Calculated properties

Task: estimate the GGA-PBEsol result for Ni at the Σ13 (431)[-111] symmetric tilt grain boundary in fcc Cu (1.02 solute atoms per nm²) (remark: the same calculation in r2SCAN missed its lab check; the solute's site lies off the boundary plane).
Answer: energy change on moving the solute from its most stable bulk Cu site to the most stable segregation site (negative if bound) 0.02 eV